We ran DFT-PBEsol on MnPt4CoNi3 in Imm2 and found that its magnetic moment is 0.89 μB per atom.
We ran DFT-PBEsol on a (001) film of CoCr2Te4 (about 12 Å thick (on the ordered crystal's own axes), with Se for the outermost Te) and found that its magnetic moment is 1.00 μB per atom.
When Mn4Fe2Pt2PdNi in I4mm is calculated with DFT-PBEsol, the magnetic moment is 1.91 μB per atom.
When the (100) CoPt4Ni4 surface in I4/mmm (4.0 Å film) is calculated with DFT-HSE06, the magnetic moment is 1.00 μB per atom.